Compound & Symmetry & Case & Functional & v_median of heat carriers along the axis of largest κ [km s⁻¹] & Median relaxation time of heat-carrying phonons along the highest-κ direction [ps] \\
\hline
monoclinic YSbS₃ & P2₁/m, monoclinic & temperature: 300 K & r²SCAN+rVV10 & 1.9 & 10 \\